Computed values

compound & symmetry & system & method & remark & result \\
\hline
OSSb & I4/mmm & - & SevenNet-0 (machine-learned potential) & - & lowest optical phonon frequency at Γ (imaginary shown as negative) 11.78 1/cm \\
N$_6$Ti$_5$Zr & P$\bar{3}$m1 & - & DFT (PBEsol) & - & lowest optical phonon frequency at Γ (imaginary shown as negative) 119.3 1/cm; phonon contribution to the basal-plane electrical resistivity at 300 K 17.24 μΩ·cm; c-axis electron-phonon resistivity at 300 K 16.16 μΩ·cm; electron-phonon coupling constant λ 0.668; electron mean free path at 300 K 4.418 nm \\
TiZn2Sn & P4/mmm & - & DFT (PBEsol) & - & mean atomic volume 16.2 Å³ per atom \\
BaMg4Ga2Sn & P4/mmm & - & r2SCAN meta-GGA & - & mean atomic volume 25.7 Å³ per atom \\
AuBaTe$_3$Y & P2$_1$/m & - & B1WC & - & theoretical direct gap E$_g$,dir 1.137 eV \\
Mg$_2$Se$_3$SiTe & Cm & - & DFT (PBEsol) & - & m$_e$* 0.76 m_e \\
MoO$_6$W & P4/n & - & r2SCAN+rVV10 & doubtful & m$_e$* 0.30 m_e \\
S$_2$SeY$_2$ & Immm & constrained to the Sc$_2$S$_2$Se lattice & DFT (PBEsol) & - & lowest optical phonon frequency at Γ (imaginary shown as negative) 26.41 1/cm; average electronic part of the relative permittivity 8.643; n$_∞$ (orientational average) 2.940 \\